DFT results

r²SCAN+rVV10 run on NaIBr4 [C2/c] finished: theoretical band gap = 1.99 eV
DFT-HSE06 run on PuCuCs2I6 [C2/m] finished: theoretical band gap = 2.57 eV
DFT-HSE06 run on InScZnF6 [P312] finished: theoretical band gap = 4.89 eV
DFT-HSE06 run on CoLiBr3 [Ama2] finished: theoretical band gap = 3.91 eV
DFT-r2SCAN run on NbRhPtZn [I-4m2] finished: theoretical band gap = 0.00 eV
DFT-HSE06 run on Fe6OF11 [Amm2] finished: theoretical band gap = 1.27 eV
DFT-HSE06 run on SnPtCa [Pnma] finished: theoretical band gap = 0.00 eV
DFT-HSE06 run on ZnRh2Ni4 [C2/m] finished: theoretical band gap = 0.00 eV